First-principles data

A nanosheet of ZrMo2O8 in P-3m1, trigonal (2L) was studied in r2SCAN+rVV10, where its electron affinity equals 5.6 eV. Co2BrCl5 in Amm2, orthorhombic was studied in rev-vdW-DF2, where its formation enthalpy equals -0.7 eV/atom. Cu at the Ni position (CuNi) in MnFeNi2 in P4/mmm, tetragonal (with 25% copper) was studied in PBE, where its a-axis lattice constant equals 2.596 Å, its lattice parameter c equals 7.094 Å, its mean distance between the dopant and its 12 nearest neighbours equals 2.584 Å and its relative change in mean atomic volume equals 0.920 %. Within PBE+D3(BJ), the (11-20) surface of InGaN2 in P3m1 (10.1 Å film) (remark: doubtful: it includes the strain energy of another functional's geometry) is found to have a surface energy γ of 1.6 J m-2. Within r²SCAN, Hg2SSe in P3m1, trigonal is found to have an a-axis lattice constant of 4.279 Å, a lattice parameter c of 14.01 Å, a density of 7.656 g/cm³, an average nearest-neighbour interatomic distance of 2.605 Å and a min. internuclear distance of 2.565 Å. Within PBEsol, W at the Zr position (WZr) in HfZrTiN3 in P3m1, trigonal (site fraction 1/4) is found to have a near-Fermi-level density of states (DOS, window half-width ≈ 0.4 eV) of 0.355 states/eV per atom. Within PBE, the (010) AgSe surface in C2/c, monoclinic (8.2 Å thin film) is found to have a workfunction of 4.9 eV. the (001) pyrite-type RuS2 surface (5.6 Å thin film) was studied in HSE06, where its calculated band-gap energy equals 2.0 eV. Experimentally, RuS2 (pyrite, Pa-3) has a band gap of 1.25 eV (n-type). Within PBE, the (010) Rb2K3Cl5 surface in C2/m, monoclinic (10.7 Å thin film) (remark: doubtful: it includes the strain energy of another functional's geometry) is found to have a surface energy γ of 0.2 J m-2. AlB4N5 in R3m, rhombohedral was studied in TPSS (remark: doubtful: it includes the strain energy of another functional's geometry), where its formation enthalpy equals -1.0 eV/atom. the (110) TiSiO4 surface in Imm2, orthorhombic (9.7 Å thin film) was studied in HSE06, where its calculated Eg (direct) equals 1.985 eV. Within MACE-MPA-0 (machine-learned potential), the (100) TiNbO4 surface in Cmmm, orthorhombic (6.6 Å thin film) is found to have a surface energy γ of 0.5 J m-2.